First-principles data

According to rSCAN, lutetium niobate (LuNbO4) in P-4m2, no. 115 (remark: doubtful) has an average electron effective mass of 0.68 mₑ.

According to LDA, ordered Mg0.5Zn0.5O in P4/mmm, no. 123 (remark: without LO-TO splitting) has a top zone-centre optical mode of 517 1/cm.

According to LDA, YInN2 in P4/mmm, no. 123 (at p = 3 GPa) has a polycrystalline shear modulus in the Voigt-Reuss-Hill approximation of 116.0 GPa, a Young's modulus (Voigt–Reuss–Hill average) of 289.5 GPa, an elastic stiffness c11 of 354.1 GPa, an elastic stiffness c12 of 103.5 GPa, an elastic stiffness c13 of 113.0 GPa and an elastic stiffness c33 of 349.9 GPa.

At the HSE06@PBE level, Au2BiGaO4 in P-3m1, no. 164 shows a calculated Eg (direct) of 1.776 eV.